First-principles data

[HSE06 hybrid DFT] triclinic C13H22N2O2 (space group P-1, triclinic): calculated band gap = 6.07 eV
[r2SCAN meta-GGA] BaZnIn3 (space group I4mm): plasma frequency = 4.94 eV, rms Fermi velocity = 8.50 ×10⁵ m/s, resistivity times mean free path = 17.9 ×10⁻¹⁶ Ω m², lowest plasma frequency = 3.97 eV, highest plasma frequency = 5.35 eV, resistivity times mean free path along best axis = 15.7 ×10⁻¹⁶ Ω m²
[r2SCAN meta-GGA] SrMgPt2Zn2 (space group P-3m1): colour CIELAB (L*) = 82, colour CIELAB (a*) = -5, colour CIELAB (b*) = 6, colour CIELAB (C*) = 8
[r2SCAN+U] Sr2PbMnO6 (space group P21/c): energy of formation = -2.24 eV per atom
[r2SCAN+rVV10] monoclinic C17H16N4 (space group Pc, monoclinic): elastic constant (C11) = 14.9 GPa, elastic constant (C12) = 9.3 GPa, elastic constant (C13) = 7.7 GPa, elastic constant (C22) = 26.2 GPa, elastic constant (C23) = 7.6 GPa, elastic constant (C33) = 20.7 GPa
[r2SCAN+rVV10] monoclinic C15H14FNO4 (space group Pc, monoclinic): mean electron mass = 10.00 electron masses
[r2SCAN meta-GGA] LaPtAgSn2 (space group P4/nmm): colour CIELAB (L*) = 75, colour CIELAB (a*) = 0.00, colour CIELAB (b*) = 3, colour CIELAB (C*) = 3
[r2SCAN meta-GGA] trigonal Ti3VGa2N2 (space group P3m1, trigonal): nearest neighbours (V–N) = 2.04 Å, nearest neighbours (Ti–N) = 2.06 Å, nearest neighbours (V–Ga) = 2.70 Å, nearest neighbours (Ti–Ga) = 2.77 Å
[r2SCAN meta-GGA] monoclinic Mg6AuIn3 (space group P21/m, monoclinic): volume = 21.5 Å³ per atom
[r2SCAN meta-GGA] tetragonal WRu3Ga2 (space group P4/mmm, tetragonal): bulk modulus = 248 GPa
[r2SCAN meta-GGA] orthorhombic VMnNiPt (space group Pmmm, orthorhombic): colour CIELAB (L*) = 85, colour CIELAB (a*) = -2, colour CIELAB (b*) = 4, colour CIELAB (C*) = 5
[r2SCAN meta-GGA] hexagonal Er5Si3 (space group P63/mcm, hexagonal): absorption of a small sphere in water (400 to 700 nm) = 15 μm²/μm³, absorption of a small sphere in water (700 to 1350 nm) = 4.8 μm²/μm³
[r2SCAN meta-GGA] monoclinic Ni8Al2Sb (space group C2/m, monoclinic): electrons per atom (filled shells, Ni 3d) = 8.9, band centre from the Fermi level (filled shells, Ni 3d) = -1.92 eV, electrons per atom (filled shells, Al 3p) = 2.5, band centre from the Fermi level (filled shells, Al 3p) = -4.25 eV, electrons per atom (filled shells, Sb 5s) = 1.6, band centre from the Fermi level (filled shells, Sb 5s) = -11.05 eV
[r2SCAN meta-GGA] orthorhombic La2Pt3Ge (space group Pmm2, orthorhombic): volume = 22.7 Å³ per atom
[r2SCAN meta-GGA] rhombohedral BaHgO2 (space group R-3m, rhombohedral): electron mass (in the ab plane) = 0.87 m_e, electron mass (along c) = 0.44 m_e
[r2SCAN+U] Ba2CaCuMn2F14 (space group C2/c): field gradient Vzz (Ba) = 4.36 ×10²¹ V/m², field gradient's asymmetry (Ba) = 0.28, quadrupole coupling size (Ba) = 24.9 MHz, highest NQR line (Ba) = 12.6 MHz, field gradient Vzz (Ca) = -1.89 ×10²¹ V/m², field gradient's asymmetry (Ca) = 1